Formula	Space group	Theory	Result
Y2CN2O2	No. 164	r2SCAN	lowest optical phonon frequency at Γ (imaginary shown as negative) 121.1 cm-1; mean electronic dielectric constant ε_∞ 3.797; static refractive index n(0) averaged over directions 1.949; birefringence Δn (n_e − n_o) 0.281
L10 PtV	-	r2SCAN	electronic DOS in a window of about ±0.2 eV centered on the Fermi energy 0.622 states/eV per atom; average electron speed at the Fermi level 4.915 10⁵ m/s; Drude plasma energy ħω_p averaged over directions 5.708 eV; basal-plane Drude plasma energy ħω_p 5.830 eV; ħω_p,c 5.456 eV; product of resistivity and electron mean free path, averaged over directions 8.737 10⁻¹⁶ Ω m²
AlTa6Si	No. 200	MACE-MPA-0 (machine-learned potential)	V/N 16.7 Å³/atom
HfCdZnO4	No. 38	HSE06	theoretical bandgap 3.31 eV